Simulation summary

Formula & Case & Theory & Remark & Length of the shortest xenon–fluorine bond [Å] & Xe-F bond length (max) [Å] & Height z (z = 0 at the top heavy atom of the adsorbate-free surface) [Å] \\
\hline
am-Al$_2$O$_3$ with a surface F concentration of 7.2 at./nm² & Xe atom (bonded to 2 F) of intact adsorbed XeF2, adsorbed at a surface density of 0.90 × 10¹⁴ per cm² & r2SCAN+rVV10 & one small patch, and a learned potential made the glass; the surface is metastable, as it has a lower form; at best metastable, as a reacted form is lower & 1.93 & 2.17 & 0.9 \\